## RuGa2 (space group Fddd)
PBEsol results
remark: doubtful: the gap is so narrow that the bands may be crossed or inverted
computed lowest direct bandgap: 0.990 eV